compound; case; functional; remark; gas-referenced peak energy of the proposed pathway relative to that on the bare surface [eV]
MoBr₄* → MoBr₃* + Br* on Mo(110) precovered with 10.7 Si/nm²; slab cell with a surface area of 1.12 nm²; rev-vdW-DF2; "this method missed its lab check on clean surfaces' barriers; the clean surface's value is doubtful; no saddle was found on the path"; 3.93
BH₃* → BH₂* + H* step on the (111) facet of Ir precovered with 1.9 hfac per nm²; 1.61 nm² cell, hfac: hexafluoroacetylacetonate; optB88-vdW//rev-vdW-DF2; "the same calculation in rev-vdW-DF2 missed its lab check on clean surfaces' barriers; no saddle was found on the path; the clean surface's cell may differ in width; the clean surface's value is doubtful"; 0.28
reaction Rh(CH2CHCH2)(CO)2* → Rh(CH2CHCH2)(CO)* + CO* on Si-terminated MnP-type RhSi(011) (axes b < a < c) precovered with 12.6 H per nm²; slab cell with a surface area of 1.58 nm²; RPBE//rev-vdW-DF2; "the surface itself rearranges; the layer rearranges into a higher form than its reference, and a lower one may exist; no saddle was found on the path; the clean surface's value is doubtful"; 2.13